First-principles data

Calculations on e + AsHF2 → H + AsF2+ + 2e (dissociative ionization, gas phase) with ωB97M-V//ωB97X-D3(BJ) (remark: not checked against measurements) yield a thermodynamic threshold energy at 0 K of 11.84 eV.

Calculations on dissociative ionization of gaseous TaCl2Br into TaCl2 + Br⁺ + 2 e⁻ by electron impact with r2SCAN-D4//ωB97X-D3(BJ) (remark: not checked against measurements; a ground state's spin is unsure) yield a thermodynamic threshold energy at 0 K of 15.97 eV.

With PBE0-D3(BJ)//ωB97X-D3(BJ), we obtain for the dissociative attachment of a free electron to IrBr3 (gas phase, products IrBr2⁻ and Br) (remark: not checked against measurements) a thermodynamic threshold energy at 0 K of -0.87 eV.

With ωB97M-V//ωB97X-D3(BJ), we obtain for the gas-phase dissociative ionization e⁻ + Rh(C5Me5)(C2H4) → Rh(C2H4)⁺ + C5Me5 + 2 e⁻ (remark: not checked against measurements) a thermodynamic threshold energy at 0 K of 10.17 eV.

Calculations on the gas-phase dissociative ionization e⁻ + SiF(NMe2)2 → SiF(NMe2) + NMe2⁺ + 2 e⁻ with ωB97M-V//ωB97X-D3(BJ) (remark: not checked against measurements; a ground state's spin is unsure; the ion is taken intact, though it has a lower isomer) yield a thermodynamic threshold energy at 0 K of 10.54 eV.

Calculations on the gas-phase dissociative electron attachment e⁻ + tBuCHO → tBu + HCO⁻ (parent molecule: 2,2-dimethylpropanal) with PBE0-D3(BJ)//ωB97X-D3(BJ) (remark: not checked against measurements) yield a thermodynamic threshold energy at 0 K of 3.03 eV.

Calculations on dissociative ionization of gaseous InF2(OH) by electron impact to give InF2 + OH⁺ + 2 e⁻ with B2GP-PLYP-D3(BJ)//ωB97X-D3(BJ) (remark: not checked against measurements) yield a thermodynamic threshold energy at 0 K of 16.31 eV.

Calculations on the reaction MoF2Cl2(g) + e⁻ → MoFCl2(g) + F⁻(g) with B2GP-PLYP-D3(BJ)//ωB97X-D3(BJ) (remark: not checked against measurements) yield a thermodynamic threshold energy at 0 K of 1.26 eV.

With r2SCAN-D4//ωB97X-D3(BJ), we obtain for dissociative ionization of gaseous Ga(SiH3)3 by electron impact to give Ga(SiH3)2 + SiH3⁺ + 2 e⁻ (remark: not checked against measurements) a thermodynamic threshold energy at 0 K of 11.00 eV.

Calculations on the gas-phase dissociative ionization e⁻ + IrCl(OH) → Ir(OH)⁺ + Cl + 2 e⁻ with r2SCAN-D4//ωB97X-D3(BJ) (remark: not checked against measurements) yield a thermodynamic threshold energy at 0 K of 12.93 eV.

With CCSD(T)//ωB97X-D3(BJ), we obtain for electron-impact ion-pair formation from gas-phase MoOCl(NH2) yielding MoOCl⁺ and NH2⁻ (remark: not checked against measurements; some of this molecule's thresholds have a large triples correction; a ground state's spin is unsure) a thermodynamic threshold energy at 0 K of 11.30 eV.

With PBE0-D3(BJ)//ωB97X-D3(BJ), we obtain for the gas-phase dissociative ionization e⁻ + AlCl2(Me-amd) → AlCl(Me-amd)⁺ + Cl + 2 e⁻ (Me-amd: N,N'-dimethylacetamidinato) (remark: not checked against measurements) a thermodynamic threshold energy at 0 K of 10.84 eV.